Computed values

Calculations on Cs3 Ni1 O6 (P1̄) with r²SCAN+U yield a maximum magnetic moment on an individual atom of 0.80 μ_B, a spontaneous magnetization of 0.15 T and an energy gain of the FM state over the most stable alternative spin configuration of 2 meV per magnetic atom.
With r²SCAN, we obtain for Cu2 F6 Pd1 (P2₁) a maximum magnetic moment on an individual atom of 1.32 μ_B, a spontaneous magnetization of 0.00 T and an energy gain of the FM state over the most stable alternative spin configuration of -38.6 meV per magnetic atom.
Calculations on Li2 Mn1 O2 (Immm) with r²SCAN+rVV10 yield a maximum magnetic moment on an individual atom of 2.58 μ_B, a spontaneous magnetization of 0.00 T and an energy gain of the FM state over the most stable alternative spin configuration of -66 meV per magnetic atom.
With HSE06, we obtain for F6 Tl1 W1 (R3̄m) a maximum magnetic moment on an individual atom of 0.44 μ_B and a spontaneous magnetization of 0.08 T.